First-principles data

- a-InGaZnO4 surface at a coverage of 6.9 OH/nm², band of the antisymmetric Zr-O stretch of OH bonded to In and Zr (mixed with the bend of OH bonded to In and Zr; one mode per cell) at the reacting site after the step O-ZrCl3* + H2O → O-ZrCl2(OH)* + HCl (earlier: ZrCl4 binds at O-H and loses Cl as HCl), cell area 1.2 nm²: GGA-PBEsol (remark: not checked against measurements; one small patch, and a learned potential made the glass; other bonds also changed, which the equation doesn't show; the product may have lower forms; rough, from few k-points) infrared intensity (per cell, summed over both in-plane directions) 31 km/mol
- 2×1 Si(001) surface (clean except at the reaction site), band of the scissor of SiH2 bonded to Ge and Si (one mode per cell) at the reacting site before the step SiH2* → SiH* + H* (bridging neighbouring atoms of two dimers in one row (Si and Ge)), cell area 2.4 nm²: r2SCAN+rVV10 (remark: not checked against measurements) infrared intensity (per cell, field normal to the surface) 47 km/mol